| crystal | symmetry | case | functional | remark | result |
|---|---|---|---|---|---|
| CsRbAuP | P21/m | barium substituting for rubidium, 1 of 8 replaced | rMS-RPBEl | doubtful: it includes the strain energy of another functional's geometry | energy of substitution 0.13 eV |
| Ta2AgAl3 | P63/mmc | (10-10) face, 4.5 Å slab | HSE06 | - | computed E_gap 0.00 eV |
| Fr2ZnSe2 | Ibam | neutral interstitial francium, 30-atom cell, μi = μi(pure element) | r2SCAN+D3(BJ)-ATM | - | energy of formation 2.04 eV |
| MgRu2Al3 | - | film with its surfaces parallel to the (110) planes, thickness: approx. 9 Å, indexing: ordered cell, substitution: In for outermost Al | rMS-RPBEl | - | electron work function 4.14 eV |
| 3R-LaCuO2 | - | palladium substituting for copper, 1 of 8 replaced | HSE06 | - | net spin magnetization integrated over the cell 1 μB; max. atomic spin moment ms 0.679 μB |
| Cu9Al2Ge | P4/mmm | indium substituting for germanium, 1 of 4 replaced | PBEsol | - | energy of substitution 0.31 eV |
| MgNi2In | P63/mmc | (10-10) face, 11.1 Å slab | LDA | - | E_surf 2.25 J m⁻² |
| Ni10Au2In3Co | Pmmm | - | HSE06 | - | magnetization M 0.53 Bohr magnetons per atom |
| Nb5Mo | P4/mmm | - | MACE-MPA-0 (machine-learned potential) | - | frequency of the lowest Γ-point optical mode (negative values denote imaginary frequencies) 52.37 cm-1 |
| Fe3Pt4Ni2 | C2/m | - | PBEsol | without LO-TO splitting | maximum zone-center phonon frequency (no LO-TO splitting) 248 cm-1 |
| Y2IrNi | P21/m | (100) face, 5.2 Å slab | PBEsol | - | mean nearest-neighbour distance 2.669 angstrom; vertical distance between the film's topmost and bottommost nuclei 2.912 angstrom; closest atom–atom distance 2.468 angstrom |
| Sn4SbAs2 | I-42m | (101) face, 10.5 Å slab | PET-OMat-S (machine-learned potential) | - | E_surf 0.36 J m⁻² |